Calculated properties

compound & space group & system & functional & remark & computed energy band gap [eV] \\
\hline
InPt2 & P63/mmc, #194 & at 15 GPa & hybrid DFT (HSE06) & - & 0.00 \\
In3Al2P3Sb2 & Imm2 & on the lattice of In3Al2As3Sb2 & AM05 & doubtful: the gap is so narrow that the bands may be crossed or inverted & 0.10 \\
CuRu2Nb & P4/mmm, #123 & - & optB88-vdW & - & 0.00 \\
LaAsO4 & I41/amd & -3% biaxial strain in the (001) plane & DFT (PBEsol) & - & 3.87 \\